Formula	Case	Functional	Remark	Result
hydroxylated m-HfO$_2$($\bar{1}$11) (2.3 terminal + 2.3 bridging OH nm⁻²) after 3.1 nm⁻² OH → Cl exchanges	one impact of a neutral 50 eV Ar atom, along the normal, aimed 0.1 Å from the highest Hf atom, closest distance of the line 1.87 Å to O at the top and 0.10 Å to Hf 1.0 Å below the top, with the slab at 0 K, depths taken from the host's highest atom, positive beneath, negative above	r2SCAN molecular dynamics	the pseudopotentials make the closest collision's repulsion too high; one trajectory, not a mean	distance from the projectile to its nearest atom (at 24.6 fs) 1.38 Å; distance from the projectile to its nearest atom (at 33.2 fs) 2.36 Å; distance from the projectile to its nearest atom (at 39.6 fs) 2.83 Å; distance from the projectile to its nearest atom (at 45.9 fs) 3.18 Å; distance from the projectile to its nearest atom (at 52.3 fs) 3.55 Å
pristine Rh(111)	ordered monolayer of the phosphonic acid C18H39O3P (R-PO(OH)2 → RPO3* + H2, R = octadecyl), surface density 3.22 molecules per nm², 1 in each cell	optB88-vdW on rev-vdW-DF2 geometries	not checked against measurements	reaction energy per molecule (from the uncoated surface and the gas, negative if favourable) -2.94 eV
wurtzite AlN	substitutional Sc impurity at the Al site next to a substitutional Zr impurity at the Al site ($\mathrm{Sc_{Al}}$–$\mathrm{Zr_{Al}}$), charge -1, spin 1, about Cs symmetry, nucleus: Sc with 4 N at 2.07 to 2.13 Å, part of the defect, 2.79 Å from the atom with the most spin	HSE06 hybrid DFT	transition-metal guests' couplings missed their lab check; the orbital term is left out, and may be large	principal ⁴⁵Sc hyperfine value (smallest in size) -3.72 MHz; principal ⁴⁵Sc hyperfine value (middle in size) -10.5 MHz; principal ⁴⁵Sc hyperfine value (largest in size) 14.6 MHz; core-polarization part of the isotropic ⁴⁵Sc hyperfine coupling -28.9 MHz
Ru(0001) with a quarter monolayer of atomic oxygen adsorbed at hcp hollows in a (2×2) arrangement	Cl atom (in Cl3Si; bonded to Si, and to Ru of the surface; one of 4 alike) of the adsorbed product of the step Si2Cl6 → SiCl3* + SiCl3* (SiCl3 = trichlorosilyl), 0.99 nm⁻² coverage	PBEsol ΔSCF on r2SCAN+rVV10 geometries	not checked against measurements; the product may have lower forms	core-level Cl 2p3/2 binding-energy shift (relative to Cl bonded to Si in gaseous Si2Cl6, after adding the adsorbate-free surface's work function) -1.73 eV